Simulation summary

r2SCAN+rVV10 predicts that the reaction MoCl5 → MoCl4* + Cl* at a full inhibitor layer of (dimethylamino)trimethylsilane (bound by SiMe3(NMe2) → SiC3H9* + C2H6N*; 0.7 per nm²) on dehydrated a-SiO2 (1.4 free OH nm⁻², strained and exposed Si) (simulation cell cross-section 1.45 nm²) (remark: one patch of a glass that a learned potential made; the slab has a lower form) has a Bader net atomic charge of the reacting Si at the saddle point of 3.25 e, a Bader net atomic charge of the reacting O at the saddle point of -1.49 e, a Bader net atomic charge of the reacting Mo at the saddle point of 2.17 e and a Bader net atomic charge of the reacting Cl at the saddle point of -0.62 e. r2SCAN+rVV10 gives the reaction OH* + EtOH → OEt* + H2O (EtOH = ethanol) on β-phase Si3N4(0001) covered by 6.0 OH and 6.0 NH per nm² (simulation cell cross-section 1.50 nm²) (remark: the slab has a lower form) a Bader net atomic charge of the reacting Si at the saddle point of 3.22 e and a Bader net atomic charge of the reacting H at the saddle point of 0.63 e.